DFT results

1. Al (P31m), neutral Al vacancy (site 3 of 4), 54-atom cell: DFT (LDA) density of states within about 0.4 eV of the Fermi level 0.450 states/eV per atom
2. HfZrMnFe (F-43m), neutral iron on the manganese site (Fe_{Mn}), 32 atoms/cell: DFT-r2SCAN density of states within about 0.4 eV of the Fermi level 0.755 states/eV per atom, spin polarisation near the Fermi level -23.35 %, net spin moment of the cell 3.684 μB, largest spin moment on one atom 2.732 μB